Calculated properties

As2GaIn2Sb in P3m1 was studied in PBE, where its ΔH_f equals -0.17 eV atom⁻¹.

Within SevenNet-0+D3(BJ) (machine-learned potential), a neutral Rh self-interstitial (Rh_{i}) in 3R-CuO2Rh (28-atom cell, from the pure elements) is found to have a formation energy of 2.22 eV.

A sheet of MgO2Pb in P4mm (2 layers) was studied in r2SCAN+rVV10, where its ionization energy equals 4.54 eV.

Within PBEsol, the N5Nb4(001) surface in I4/m (8.6 Å film) (remark: doubtful: it includes the strain energy of another functional's geometry) is found to have a surface energy per unit area of 1.57 J m⁻².

A neutral S-site vacancy (V_{S}) (next to 1 Hf and 2 Ta) in a sheet of HfS6TaZr (27-atom cell) was studied in PBE, where its vertical distance between the top and bottom atoms equals 3.216 Å, its average outward breathing displacement of the defect's nearest neighbours equals 0.401 Å and its max. displacement of host atoms equals 0.460 Å.

When VB2 (phase not stated) is measured, the band gap is 0 eV (metallic, no gap). vanadium diboride (VB2) in Cmmm was studied in MS2, where its calculated bandgap equals 0.00 eV.

the N2OSiTi(010) surface in Cc (5.8 Å film) was studied in r2SCAN, where its electron affinity equals 3.09 eV.

Within PBE, MoO9Re2 in Cmmm is found to have a mean density of states in a window of roughly ±0.4 eV centred on E_F of 0.311 states/eV per atom.